DFT results

We ran LDA on monoclinic SrTeF<sub>6</sub>(100) surface (space group C2/m) (13.4 Å thick film) (remark: doubtful: it includes the strain energy of another functional's geometry) and found that its surface energy per unit area is 0.26 J/m^2. When the (100) surface of ZrCoSi (space group Pnma) (9.6 Å film) is calculated with HSE06 (remark: doubtful: it includes the strain energy of another functional's geometry), the surface energy per unit area is 2.40 J/m^2. When tetragonal Al<sub>5</sub>Co<sub>4</sub>Ir(110) surface (space group P4/mmm) (8.1 Å thick film) is calculated with PBEsol, the surface energy per unit area is 2.38 J/m^2. We ran PBEsol on the (001) surface of In2O3 (space group C2/m) (6.6 Å film) and found that its surface energy per unit area is 0.82 J/m^2. We ran PBEsol on the (11-20) surface of Ta7Mo (space group R-3m) (9.2 Å film) and found that its surface energy per unit area is 2.65 J/m^2. When tetragonal GaLa<sub>3</sub>O(110) surface (space group P4/mmm) (8.0 Å thick film) is calculated with r2SCAN, the surface energy per unit area is 0.66 J/m^2. We ran HSE06 on tetragonal Ni<sub>2</sub>Rh<sub>4</sub>Ti<sub>2</sub>B(101) surface (space group I4/mmm) (13.2 Å thick film) (remark: doubtful: it includes the strain energy of another functional's geometry) and found that its surface energy per unit area is 2.39 J/m^2. When the (101) surface of SrGaAlSe4 (space group P4/nbm) (9.6 Å film) is calculated with r2SCAN+rVV10, the surface energy per unit area is 0.73 J/m^2. When hexagonal Hf<sub>4</sub>GePN<sub>2</sub>(11-20) surface (space group P-6m2) (6.6 Å thick film) is calculated with r2SCAN, the surface energy per unit area is 1.87 J/m^2. We ran r2SCAN on L21 AlRh<sub>2</sub>Mn(110) surface (6.3 Å thick film) and found that its surface energy per unit area is 2.12 J/m^2. When hexagonal SnPtSc(10-10) surface (space group P6<sub>3</sub>mc) (7.8 Å thick film) is calculated with MACE-MPA-0 (machine-learned potential), the surface energy per unit area is 1.39 J/m^2. We ran HSE06 on orthorhombic Co<sub>2</sub>N(100) surface (space group Pnnm) (10.6 Å thick film) (remark: doubtful: it includes the strain energy of another functional's geometry) and found that its surface energy per unit area is 2.21 J/m^2. We ran OFR2 on monoclinic Ni<sub>2</sub>HfTe<sub>3</sub>(001) surface (space group C2/m) (21.3 Å thick film) (remark: doubtful: it includes the strain energy of another functional's geometry) and found that its surface energy per unit area is 0.45 J/m^2. We ran PET-MAD-S 1.6 (machine-learned potential) on monoclinic ZnHgSe<sub>2</sub>(010) surface (space group Cm) (10.3 Å thick film) and found that its surface energy per unit area is 0.30 J/m^2. We ran SCAN+rVV10 on tetragonal SnRh<sub>3</sub>(100) surface (space group I4/mmm) (5.9 Å thick film) (remark: doubtful: it includes the strain energy of another functional's geometry) and found that its surface energy per unit area is 2.09 J/m^2. When tetragonal CoV<sub>8</sub>(110) surface (space group I4/mmm) (18.5 Å thick film) is calculated with GAM (remark: doubtful: it includes the strain energy of another functional's geometry), the surface energy per unit area is 3.27 J/m^2. When the (100) surface of Ta4N5 (space group I4/m) (13.6 Å film) is calculated with PBEsol, the surface energy per unit area is 2.38 J/m^2. We ran HISS on monoclinic SnCuSbSe<sub>3</sub>(100) surface (space group P2<sub>1</sub>/m) (8.1 Å thick film) (remark: doubtful: it includes the strain energy of another functional's geometry) and found that its surface energy per unit area is 0.15 J/m^2. When cubic AuSn(110) surface (space group Pm-3m) (9.9 Å thick film) is calculated with LDA (remark: doubtful: it includes the strain energy of another functional's geometry), the surface energy per unit area is 0.59 J/m^2. When the (100) surface of Ta2NbW5 (space group I4/mmm) (9.0 Å film) is calculated with r2SCAN, the surface energy per unit area is 3.17 J/m^2. When rhombohedral Cu<sub>2</sub>PtRh(11-20) surface (space group R3m) (4.0 Å thick film) is calculated with HSE12 (remark: doubtful: it includes the strain energy of another functional's geometry), the surface energy per unit area is 1.88 J/m^2. When the (110) surface of half-Heusler ScNiSb (space group F-43m) (6.4 Å film) is calculated with LDA (remark: doubtful: it includes the strain energy of another functional's geometry), the surface energy per unit area is 1.82 J/m^2. When hexagonal GaMg<sub>2</sub>(0001) surface (space group P6<sub>3</sub>/mmc) (21.6 Å thick film) is calculated with PET-OMAD-S (machine-learned potential), the surface energy per unit area is 0.55 J/m^2. We ran r2SCAN+rVV10 on hexagonal Rh<sub>5</sub>Cr(10-10) surface (space group P-62m) (8.0 Å thick film) and found that its surface energy per unit area is 3.25 J/m^2. We ran r2SCAN+SOC on cubic SnNb<sub>4</sub>Se<sub>8</sub>(001) surface (space group F-43m) (15.8 Å thick film) (remark: doubtful: it includes the strain energy of another functional's geometry) and found that its surface energy per unit area is 0.20 J/m^2. When rhombohedral Al<sub>2</sub>In<sub>2</sub>BAs<sub>5</sub>(11-20) surface (space group R3m) (4.0 Å thick film) is calculated with r2SCAN+D3(BJ)-ATM (remark: doubtful: it includes the strain energy of another functional's geometry), the surface energy per unit area is 0.49 J/m^2. When CrSi2-type TaGe<sub>2</sub>(11-20) surface (9.1 Å thick film) is calculated with HSE06 (remark: doubtful: it includes the strain energy of another functional's geometry), the surface energy per unit area is 1.59 J/m^2. When rhombohedral Co<sub>2</sub>Ir<sub>3</sub>(10-11) surface (space group R-3m) (9.2 Å thick film) is calculated with LDA (remark: doubtful: it includes the strain energy of another functional's geometry), the surface energy per unit area is 3.57 J/m^2. When cubic NiCo<sub>3</sub>(111) surface (space group Pm-3m) (4.0 Å thick film) is calculated with HSE06 (remark: doubtful: it includes the strain energy of another functional's geometry), the surface energy per unit area is 1.75 J/m^2. When tetragonal Zn<sub>2</sub>ZrSc(110) surface (space group P4/mmm) (9.2 Å thick film) is calculated with PET-OMAD-S (machine-learned potential), the surface energy per unit area is 1.50 J/m^2. We ran PBEsol on tetragonal Sr<sub>3</sub>BaSb<sub>2</sub>O(100) surface (space group I4mm) (9.9 Å thick film) and found that its surface energy per unit area is 0.71 J/m^2. We ran BEEF-vdW on rhombohedral Bi<sub>4</sub>Ga<sub>4</sub>CdS(010) surface (space group R3m) (8.9 Å thick film) (remark: doubtful: it includes the strain energy of another functional's geometry) and found that its surface energy per unit area is 0.27 J/m^2.